DFT results

adsorbate-free Rh (111) facet, surface Rh atom (bonded to 9 Rh, and to F of the adsorbate; level with the adsorbate-free surface's top heavy atom; one of 6 alike) beside the adsorbed product of the step WF5* → WF4* + F* (earlier: WF6 dissociates at its bond to F), surface concentration Γ = 1.01 nm⁻²; PBEsol ΔSCF on r2SCAN+rVV10 geometries (remark: its lab check passed, but had no case like this; the product may have lower forms); core-level Rh 3d5/2 binding energy (from the Fermi level, calibrated to one measured line): 306.86 eV; core-level Rh 3d5/2 binding-energy shift (relative to the substrate's own line): -0.35 eV